Simulation summary

formula & symmetry & functional & bulk modulus [GPa] \\
\hline
tetragonal CrV$_{4}$C$_{4}$ & I4/m & r2SCAN & 224 \\
monoclinic AlLiSiS$_{4}$ & Pc & r2SCAN & 34 \\
orthorhombic NbNaKOF$_{5}$ & Pna2$_{1}$ & r2SCAN & 30 \\
orthorhombic Co$_{2}$P & Pnma & r2SCAN & 205 \\
tetragonal AlLiTe$_{2}$ & I$\bar{4}$2d & r2SCAN & 30 \\
rhombohedral HfVB$_{2}$O$_{6}$ & R$\bar{3}$ & r²SCAN+U & 161 \\
monoclinic Na$_{4}$B$_{5}$C$_{5}$ & C2/m & r2SCAN & 130 \\
trigonal CoNi$_{2}$CsO$_{6}$ & P$\bar{3}$1m & r²SCAN+U & 73 \\
TaW & Pm-3m & r2SCAN & 257 \\
rhombohedral Pd$_{7}$Mg$_{5}$Li$_{17}$Ge$_{7}$Te$_{4}$ & R3m & r²SCAN+rVV10 & 56 \\
rhombohedral SnGa$_{2}$LiSb & R3m & r²SCAN+rVV10 & 51 \\
hexagonal CaTeO$_{3}$ & P6$_{3}$mc & r2SCAN & 55 \\
KHg2F5 & P21/c & r2SCAN & 61 \\
cubic Nb$_{2}$InBaO$_{6}$ & Fm$\bar{3}$m & r2SCAN & 191 \\
tetragonal ordered Ba$_{0.5}$Ca$_{0.5}$Sn$_{3}$ & P4/mmm & LDA & 52 \\
tetragonal In$_{27}$Rb$_{8}$Sb$_{19}$ & P$\bar{4}$ & r²SCAN+rVV10 & 38 \\